| Compound | System | Functional | Remark | Segregation energy referenced to the identical defect in bulk CoSi (negative values favor segregation) [eV] |
|---|---|---|---|---|
| diffusion of the Si self-interstitial along the coincidence interface of B20 CoSi(001) with TiN(001) | matched at 4:9 surface cells, rotated by 0°, TiN strained by -2.4% and -2.4% | r²SCAN | this method missed its lab check; an idealized interface; the host has moments that may be an artifact; not relaxed in its magnetic state; the defect's lowest form includes an antisite, and might come apart; r2SCAN probably overstates its magnetism; the interface was relaxed in a higher electronic state | -4.59 |